Simulation summary

DFT-PBE gives rhombohedral Al<sub>7</sub>PAs<sub>6</sub> [R3m] a volume of 23.1 Å³/atom.
MACE-MPA-0 (machine-learned potential) gives AgBi2 [P21/m] a volume of 29.5 Å³/atom.